Simulation summary

We ran LDA on a neutral Ta vacancy (site 1 of 4) in Ta5NbN6 in Cm (24-atom cell) and found that its N(E) within ~0.4 eV of EF is 0.267 states/eV per atom. We ran PBE on B substituting for C in TaNbC in P3m1 (1 in 9) and found that its N(E) within ~0.4 eV of EF is 0.401 states/eV per atom. We ran r2SCAN on the neutral In vacancy (V_In) in GaIn2Te3 in P-3m1 (24 atoms per supercell) and found that its N(E) within ~0.4 eV of EF is 0.328 states/eV per atom. We ran BLYP on a neutral N vacancy (next to 5 Ti and 1 Zr) in ZrTi2N3 in I4/mmm (30-atom cell) and found that its N(E) within ~0.4 eV of EF is 0.445 states/eV per atom. When a neutral Si vacancy (next to 4 Hf and 4 Si) in C49 HfSi2 in Cmcm (30-atom cell) is calculated with r2SCAN, the N(E) within ~0.4 eV of EF is 0.233 states/eV per atom. We ran PBEsol on Mn at the Ir position (Mn_Ir) (next to 4 Co and 8 Ir) in IrCo in P4/nmm (25% Mn substitution) and found that its N(E) within ~0.4 eV of EF is 1.276 states/eV per atom, its spin polarization P close to the Fermi level is -30.11 %, its net spin magnetisation per cell is 9.168 μB and its largest atomic spin magnetic moment is 2.436 μB. When Na at the Hf position (Na_Hf) in C15 W2Hf in Fd-3m (substitution level 1/8) is calculated with PBE, the N(E) within ~0.4 eV of EF is 0.613 states/eV per atom. When the neutral O vacancy (V_O) (site 3 of 6) in Mn2CaSi4O12 in C2 (38 atoms per supercell) is calculated with PBEsol, the N(E) within ~0.4 eV of EF is 0.097 states/eV per atom, the spin polarization P close to the Fermi level is 99.84 %, the net spin magnetisation per cell is 16 μB and the largest atomic spin magnetic moment is 3.217 μB. We ran GFN1-xTB (tight binding) on As at the C position (As_C) in Si7C in R3 (substitution level 1/4) and found that its N(E) within ~0.4 eV of EF is 0.232 states/eV per atom. We ran PBE+D3 on Cd substituting for Li (11-fold site) in Li2Si in R-3m (1 in 16) and found that its N(E) within ~0.4 eV of EF is 0.186 states/eV per atom. When Ta at the Zr position (Ta_Zr) in ZrHf2BC2 in P3m1 (substitution level 1/4) is calculated with vdW-DF2, the N(E) within ~0.4 eV of EF is 0.247 states/eV per atom. We ran PBEsol on the neutral Mg vacancy (V_Mg) in GaLaMg in P31m (27 atoms per supercell) and found that its N(E) within ~0.4 eV of EF is 0.588 states/eV per atom.